With HSE06 hybrid DFT, we obtain for the (010) surface of orthorhombic calcium platinum phosphide (Ca$_2$PtP) (space group Amm2) (6.4 Å slab) a calculated band gap of 0.0 eV.